First-principles data

formula, case, functional, remark, result
non-crystalline TiSi, spin-unpolarized, PBEsol on rescaled r²SCAN cells, not checked against measurements; a learned potential made the glass, "mass density, ρ 4.28 g/cc"
(100)-oriented freestanding β-Ga2O3 (C2/m) film 6 cation layers thick, "indices referred to a 12.2 × 3.0 × 5.8 Å cell, in-plane lattice parameters optimized, as-cut areas used, clean surfaces", LDA on r²SCAN+rVV10 geometries, not checked against measurements, surface energy (mean of both faces) 0.71 J/m2; energy relative to the bulk β (C2/m) phase 130.0 meV per cation; absolute value of the vacuum-level discontinuity across the film 0.00 eV
non-crystalline Al2O3 layer over a non-crystalline InGaZn4O7 underlayer, Al atom (bonded to 6 O at 1.83 to 2.03 Å; 2.1 Å into the amorphous Al2O3 from the interface) in a stack, HSE06 ΔSCF, atoms' shifts narrowly missed their lab check; one small model of the interface; the frozen core made Al's shifts 12% off in test molecules, EB − ⟨EB⟩ for Al 2p (average taken inside the amorphous Al2O3) 0.60 eV
"H/PtSi(010), MnP-type substrate, one adsorbed H atom per cell", cell cross-section parallel to the surface: 134 Å², DFT (r2SCAN), not checked against measurements, k∥-conserving fraction of electron reflection 0.72; proportion of electrons scattered into another band on reflection 0.26
hexagonal close-packed Ru, "(0001)-oriented single crystal, current in the (0001) plane at 90° to [11-20], completely diffuse boundary scattering at the surfaces", r²SCAN + a Boltzmann size-effect model, -, "film resistivity ρ at t = 5 nm, T = 295 K 10.6 μΩ·cm; film resistivity ρ at t = 10 nm, T = 295 K 8.93 μΩ·cm; film resistivity ρ at t = 20 nm, T = 295 K 7.97 μΩ·cm"
one Ni atom on free-standing monolayer 1H-WS2 with two neighbouring S vacancies in the upper face, -, HSE06+rVV10 on r²SCAN+rVV10 geometries, not checked against measurements, "Ea for penetration of the sheet from above, from the landing site 4.18 eV; bottom-to-top penetration barrier (Eb) from the as-landed adsorbed state 2.83 eV"
gas-phase reaction Ta(OEt)5 → Ta(OH)(OEt)4 + C2H4, -, r²SCAN-D4//PBE0-D3(BJ), not checked against measurements, single-step enthalpy barrier at 298 K 240.2 kJ/mol
a (001) superlattice of rock-salt MgO and BeO, "2 and 1 cation planes in turn, stress-free, space group Cmc21, pseudocubic axes a ≤ b", DFT (LDA), not checked against measurements; the rock-salt cell is probably only metastable; functionals give different forms of the rock-salt cell; functionals give different space groups, site-averaged Mg polar displacement δa 0.121 Å; mean polar displacement Δ_Mg along b 0.000 Å; mean polar displacement Δ_Mg along c 0.000 Å; ionic polarization calculated from formal charges 39.1 μC cm⁻²